According to GGA-PBEsol, in-plane S diffusion at the Ir(111)/TiN(111) coincidence interface (N-terminated TiN) (coincidence-site match of 16:13 surface cells, θ = 13.9°, TiN strain 0.8%, 0.8%) (remark: the same calculation in r2SCAN missed its lab check; an idealized interface) has a migration energy of the S–vacancy pair on Ir sites along [-101] of 2.39 eV, a migration energy of the S–vacancy pair on Ir sites along [1-21] of 2.39 eV, an Em of the S interstitial/interstitialcy along [-101] of 1.50 eV and an Em of the S interstitial/interstitialcy along [1-21] of 1.50 eV.